Simulation summary

crystal, symmetry, system, theory, magnetic moment [Bohr magnetons per atom], measured
Cr3AgSe8, C2/m, -, HSE06, 0.3, -
MnGaAl, P42/mmc, -, LDA, 0.4, -
Ni2MnSb, Pm-3m, "biaxial ε_∥ = -3.6%, (001) plane", PBEsol, 1.1, unstrained Ni2MnSb (Fm-3m): saturation moment per atom 0.825 μB
Y3Co2Zn, P4/mmm, -, HSE06, 0.2, -